Calculated properties

Calculations on a gold-for-platinum substitution (site 2 of 4) in MnFe3Pt4Ni8 (Pmm2, #25) (25% Au) with HSE06 hybrid DFT yield a density of states N(E) averaged over approximately E_F ± 0.4 eV of 0.226 states/eV per atom, a spin polarization near E_F of -18.87 %, a net spin magnetic moment per cell of 22.27 μ_B and a maximum site-projected spin moment of 4.009 μ_B.
With DFT (PBEsol), we obtain for Mn substituting for Co in IrCo2Ni (P4/mmm) (12.5% Mn) (remark: doubtful) a density of states N(E) averaged over approximately E_F ± 0.4 eV of 1.227 states/eV per atom, a spin polarization near E_F of -29.31 %, a net spin magnetic moment per cell of 12.07 μ_B and a maximum site-projected spin moment of 2.402 μ_B.
Calculations on W6Fe7 (R-3m, #166) with DFT (PBEsol) (remark: doubtful) yield a density of states N(E) averaged over approximately E_F ± 0.4 eV of 1.126 states/eV per atom, a spin polarization near E_F of -10.06 % and a maximum site-projected spin moment of 0.878 μ_B.
Calculations on a rubidium-for-barium substitution in BaCd2 (Imma, #74) (1 in 8) with r2SCAN+SOC yield a density of states N(E) averaged over approximately E_F ± 0.4 eV of 0.714 states/eV per atom.
Calculations on MAX-phase V2GaC with HSE06 hybrid DFT yield a density of states N(E) averaged over approximately E_F ± 0.4 eV of 0.420 states/eV per atom.
Calculations on an iridium-for-platinum substitution (next to 3 Pd and 9 Pt) in Pt6Pd2Cu (P-6m2, #187) (4.17% Ir) with r2SCAN+D3(BJ)+SOC (remark: doubtful) yield a density of states N(E) averaged over approximately E_F ± 0.4 eV of 1.171 states/eV per atom.
Calculations on a gallium-for-silicon substitution in SrZnSi (P63/mmc, #194) (1 in 8) with HSE06 hybrid DFT yield a density of states N(E) averaged over approximately E_F ± 0.4 eV of 0.190 states/eV per atom.
With r2SCAN meta-GGA, we obtain for an iron-for-vanadium substitution (site 1 of 2) in V5RuGa2 (P-4m2, #115) (1 in 20) a density of states N(E) averaged over approximately E_F ± 0.4 eV of 0.842 states/eV per atom.
Calculations on a tin-for-aluminum substitution in L21 TiMn2Al (1 in 8) with vdW-DF-cx (remark: doubtful) yield a density of states N(E) averaged over approximately E_F ± 0.4 eV of 0.758 states/eV per atom, a spin polarization near E_F of -75.86 %, a net spin magnetic moment per cell of 22.68 μ_B and a maximum site-projected spin moment of 1.700 μ_B.
Calculations on YSi2 (P6/mmm, #191) with HSE06 hybrid DFT yield a density of states N(E) averaged over approximately E_F ± 0.4 eV of 0.451 states/eV per atom.
Calculations on WMoCu2Al8 (P312, #149) with HSEsol yield a density of states N(E) averaged over approximately E_F ± 0.4 eV of 0.424 states/eV per atom.
With r2SCAN meta-GGA, we obtain for VPd3Au12 (P4/mmm, #123) a density of states N(E) averaged over approximately E_F ± 0.4 eV of 0.437 states/eV per atom, a spin polarization near E_F of 23.71 % and a maximum site-projected spin moment of 2.623 μ_B.